Simulation summary

Crystal & Symmetry & Functional & Result \\
\hline
K2NaBiCl6 & P21/c, monoclinic & r2SCAN+rVV10 & Na quadrupolar coupling magnitude 0.475 MHz; position of the highest-frequency peak in the sodium NQR spectrum 0.264 MHz; EFG V_zz (Bi) -2.50 ×10²¹ V/m²; Bi quadrupolar asymmetry parameter η_Q 0.62; Bi quadrupolar coupling magnitude 25.5 MHz; position of the highest-frequency peak in the bismuth NQR spectrum 4.12 MHz \\
Gd3MgPdCd2Ga2 & Amm2, orthorhombic & r²SCAN & Pd quadrupolar coupling magnitude 75.9 MHz; position of the highest-frequency peak in the palladium NQR spectrum 20.6 MHz; EFG V_zz (Cd) -1.50 ×10²¹ V/m²; Cd quadrupolar asymmetry parameter η_Q 0.24; EFG V_zz (Ga) -5.80 ×10²¹ V/m²; Ga quadrupolar asymmetry parameter η_Q 0.39 \\
LiCrUSe4 & Imma & r²SCAN & Cr quadrupolar coupling magnitude 4.95 MHz; position of the highest-frequency peak in the chromium NQR spectrum 2.50 MHz \\
CaPd4Ga2 & P42/mnm, tetragonal & r²SCAN & Pd quadrupolar coupling magnitude 82.3 MHz; position of the highest-frequency peak in the palladium NQR spectrum 24.1 MHz; EFG V_zz (Ga) 6.51 ×10²¹ V/m²; Ga quadrupolar asymmetry parameter η_Q 0.09; Ga quadrupolar coupling magnitude 26.9 MHz; position of the highest-frequency peak in the gallium NQR spectrum 13.5 MHz \\
Nb2RuTe4 & C2/m, monoclinic & r²SCAN & Nb quadrupolar coupling magnitude 31.3 MHz; position of the highest-frequency peak in the niobium NQR spectrum 5.16 MHz \\
NiGaCr4Se8 & F-43m, cubic & r²SCAN & Ga quadrupolar coupling magnitude 3.29 MHz; position of the highest-frequency peak in the gallium NQR spectrum 1.64 MHz; EFG V_zz (Cr) -0.44 ×10²¹ V/m²; Cr quadrupolar asymmetry parameter η_Q 0.31; Cr quadrupolar coupling magnitude 1.58 MHz; position of the highest-frequency peak in the chromium NQR spectrum 0.801 MHz \\
CsLiRuF6 & P312, trigonal & r²SCAN & Li quadrupolar coupling magnitude 0.010 MHz; position of the highest-frequency peak in the lithium NQR spectrum 0.005 MHz; EFG V_zz (Ru) -25.3 ×10²¹ V/m²; Ru quadrupolar asymmetry parameter η_Q 0.00; Ru quadrupolar coupling magnitude 282 MHz; position of the highest-frequency peak in the ruthenium NQR spectrum 84.5 MHz \\
Cs4LiPu3O12 & I4/m, tetragonal & r2SCAN+U & Li quadrupolar coupling magnitude 0.047 MHz; position of the highest-frequency peak in the lithium NQR spectrum 0.023 MHz \\
BaCaPd2P2 & P-3m1, trigonal & r²SCAN & Ca quadrupolar coupling magnitude 0.725 MHz; position of the highest-frequency peak in the calcium NQR spectrum 0.155 MHz; EFG V_zz (P) -4.44 ×10²¹ V/m²; P quadrupolar asymmetry parameter η_Q 0.00 \\
MgV2O2F6 & C2, monoclinic & r2SCAN+U & V quadrupolar coupling magnitude 2.72 MHz; position of the highest-frequency peak in the vanadium NQR spectrum 0.535 MHz; EFG V_zz (O) -1.05 ×10²¹ V/m²; O quadrupolar asymmetry parameter η_Q 0.96; O quadrupolar coupling magnitude 0.650 MHz; position of the highest-frequency peak in the oxygen NQR spectrum 0.173 MHz \\
NaBeAs & P63/mmc, hexagonal & r²SCAN & Be quadrupolar coupling magnitude 1.20 MHz; position of the highest-frequency peak in the beryllium NQR spectrum 0.598 MHz; EFG V_zz (As) 6.28 ×10²¹ V/m²; As quadrupolar asymmetry parameter η_Q 0.00; As quadrupolar coupling magnitude 47.2 MHz; position of the highest-frequency peak in the arsenic NQR spectrum 23.6 MHz \\
Li2BaSbH & Cmcm, orthorhombic & r²SCAN & Ba quadrupolar coupling magnitude 64.7 MHz; position of the highest-frequency peak in the barium NQR spectrum 36.4 MHz; EFG V_zz (Sb) 7.34 ×10²¹ V/m²; Sb quadrupolar asymmetry parameter η_Q 0.04; Sb quadrupolar coupling magnitude 96.4 MHz; position of the highest-frequency peak in the antimony NQR spectrum 28.9 MHz \\